First-principles data

Compound; Symmetry; Case; Theory; Remark; Result
W₃Fe₃N; Fd-3m; isolated Al impurity; r2SCAN; "it replaces Fe; with a chemical potential of 0.0 eV for the replaced atom"; heat of solution from its element -1.12 eV
BaPtGe(111) slab; P2₁3; Ba-terminated, with Ge beneath; r2SCAN; -; work function 3.10 eV
stannite-type CuZn₂InS₄(001) slab; -; terminated by half a plane of Zn, with 2 S beneath; r2SCAN; -; surface energy 0.74 J/m2
cubic ruthenium diselenide(110) slab; -; Se-terminated, with Ru₂Se₂ beneath, from the bulk band edges; HSE06; -; ionization potential 5.82 eV
ordered CdTe₀.₂₅Se₀.₇₅; P-43m; tellurium antisite on the cadmium site; HSE06; -; "transition level above valence band (+2/+1) 0.46 eV; transition level below conduction band (+2/+1) 0.96 eV; transition level above valence band (+1/0) 0.64 eV; transition level below conduction band (+1/0) 0.78 eV"
Sr₃SiO; Pnma; nitrogen incorporated on the oxygen sublattice; HSE06; -; "transition level above valence band (0/-1) 0.00 eV; transition level below conduction band (0/-1) 0.70 eV"
KHfS2F; P21/m; F on S's site, site 2e at 0.66 0.25 0.37; HSE06; -; "transition level above valence band (+1/0) 2.67 eV; transition level below conduction band (+1/0) 0.08 eV"
ordered Hg₀.₂₅Cd₀.₇₅Te; P-4m2; lanthanum incorporated on the mercury sublattice; r²SCAN+rVV10 with HSE06 band edges; -; transition level below conduction band (+1/0) 0.01 eV
AgCuGa₂O₄; P-6m2; cobalt incorporated on the copper sublattice, optimal growth conditions for forming the defect; r²SCAN with HSE06 band edges; -; formation energy with Fermi level at valence band top (charge 0) 1.81 eV
UP₂S₇(113) slab; Fddd; terminated by half a plane of S, with S, half a plane of S and PS beneath, from the bulk band edges; r²SCAN+rVV10; -; ionization potential 6.36 eV
YNiAl₂(100) slab; Cmcm; YNiAl₂-terminated, with YNiAl₂ beneath; r2SCAN; -; work function 4.19 eV
Sr₃Ga₃SbSi₂O₁₄; P321; manganese incorporated on the gallium sublattice; r²SCAN with HSE06 band edges; further charges may be stable; emission width at 300 K (electron capture at charge +1) 0.83 eV
zircon-type hafnium silicate; -; Hᵢ diffusion, +1 charge state; HSE06; -; migration barrier (along [0 0 1]) 0.39 eV
hexagonal La2O3; P-3m1; Ge on La's site next to Hf on La's site; HSE06; "the host may rearrange around Ge_La–Hf_La(0); the host may rearrange around Ge_La–Hf_La(-2)"; "transition level above valence band (0/-2) 4.35 eV; transition level below conduction band (0/-2) 0.95 eV"
antimony sulfate (Sb₂(SO₄)₃); P2₁/c; oxygen interstitial; r²SCAN with HSE06 band edges; -; "transition level above valence band (-1/-2) 1.89 eV; transition level below conduction band (-1/-2) 3.69 eV"
La₂TiO₅(101) slab; Pnma; O-terminated, with Ti beneath, from the bulk band edges; r2SCAN; -; ionization potential 5.79 eV
ordered Mg₀.₁₂₅Cd₀.₈₇₅Te; F-43m; neutral tellurium vacancy defect, 16e (0.62, 0.62, 0.62), Te-rich environment; r²SCAN+rVV10; -; "unrelaxed formation energy 3.84 eV; change of net moment 0.0 μB"
geikielite (magnesium titanate); R-3; oxygen vacancy defect; DD-RSH-CAM; further charges may be stable; "transition level above valence band (+2/+1) 4.54 eV; transition level below conduction band (+2/+1) 2.24 eV; transition level above valence band (+1/0) 5.03 eV; transition level below conduction band (+1/0) 1.74 eV"
PtN₂S₂; C2/m; silicon incorporated on the nitrogen sublattice; r²SCAN+rVV10 with HSE06 band edges; -; "unpaired electrons (charge +1) 0.00; unpaired electrons (charge 0) 1; unpaired electrons (charge -1) 0.00"
SrNiIn₄(100) slab; Cmcm; SrNiIn₄-terminated, with SrNiIn₄ beneath; r2SCAN; -; work function 3.81 eV
half-Heusler ScNiSb(111) slab; F-43m; Sc-terminated, with Ni beneath, from the bulk band edges; r2SCAN; -; electron affinity 2.96 eV
ordered ZnTe₀.₅Se₀.₅; Cm; neutral selenium vacancy defect, lattice site 2a (0.18 0 0.05), μ_Se at the Se-rich limit; r²SCAN+rVV10; -; "unrelaxed formation energy 4.61 eV; change of net moment 0.0 μB"
Sr₃As₄; Fdd2; strontium diffusion via vacancies, path: the easiest that leads in all three directions; r²SCAN+rVV10 on a learned potential's paths; -; migration barrier in all three directions 1.24 eV
C40 tantalum disilicide; P6₂22; isolated Al impurity; r2SCAN; "it replaces Si; with a chemical potential of -0.22 eV for the replaced atom"; heat of solution from its element -0.15 eV
BaSrPd2P2; P-3m1; (0001) surface, ending in half a plane of Ba over PdP; r2SCAN; -; tensile surface stress averaged over directions 0.7 N/m
α-quartz silica; P3₂21; carbon incorporated on the oxygen sublattice neighboring hafnium incorporated on the silicon sublattice; r2SCAN; "C_O–Hf_Si(-1) has rearranged away from the named sites; C_O–Hf_Si(-2) has rearranged away from the named sites"; transition level above valence band (-1/-2) 4.13 eV
alpha-alumina; R-3c; carbon incorporated on the aluminum sublattice neighboring zinc incorporated on the aluminum sublattice; PBE0; "C_Al–Zn_Al(-3) has rearranged away from the named sites; the host may rearrange around C_Al–Zn_Al(-3)"; metastable transition level above valence band (-3/-4) 7.08 eV
Ag₅(PO₄)Se; P4/nmm; silver vacancy defect, Wyck. 2c, x/a = 0.25, y/b = 0.25, z/c = 0.03; HSE06; -; "transition level above valence band (0/-1) 0.06 eV; transition level below conduction band (0/-1) 1.29 eV"
Ru₂Ge₃(010) slab; Pbcn; terminated by 2 Ge, with 2 Ru beneath; r2SCAN; -; work function 4.46 eV
Ag₂HgSiS₄(010) slab; Pmn2₁; Ag₂S₂-terminated, with SiS beneath, from the bulk band edges; r2SCAN; -; ionization potential 5.53 eV
Y₄ScRh₅(001) slab; P4/mmm; Rh-terminated, with Sc beneath; r2SCAN; -; work function 3.99 eV
chalcopyrite cadmium germanium phosphide; I-42d; -; r²SCAN with HSE06 band edges; -; "p type limit above valence band -0.08 eV; n type limit below conduction band 0.01 eV"